CHCHCHC* → CCHCHC* + H* on Ir(100) / harmonic transition-state theory on r2SCAN+rVV10//rev-vdW-DF2 (remark: the same calculation in rev-vdW-DF2 missed its lab check on barriers) / log10 of the rate constant of the forward reaction in s⁻¹ at 200 °C: 9.0 / log10 of the rate constant of the forward reaction in s⁻¹ at 300 °C: 9.8 / log10 of the rate constant of the forward reaction in s⁻¹ at 400 °C: 10.4 / lg(k_rev/s⁻¹) at 300 °C, site-normalised, unit coverages: 5.6
decomposition of *CCHCHCCHC to *CCHCHC and *CHC on CO-modified Rh(111) (CO coverage 4.0 nm⁻²), 1.01 nm² cell / harmonic transition-state theory on RPBE//rev-vdW-DF2 / log10 of the rate constant of the forward reaction in s⁻¹ at 200 °C: -0.9 / log10 of the rate constant of the forward reaction in s⁻¹ at 300 °C: 1.7 / log10 of the rate constant of the forward reaction in s⁻¹ at 400 °C: 3.5 / lg(k_rev/s⁻¹) at 300 °C, site-normalised, unit coverages: 3.1